Calculated properties

atomic H adsorbed on Al-terminated θ-CuAl2(001) precovered with 2.2 dmap per nm², 1.83 nm² cell, dmap: 1-dimethylamino-2-propoxide | rev-vdW-DF2 (remark: the surface itself rearranges) | shortest bond from adsorbate H to surface Al 1.64 Å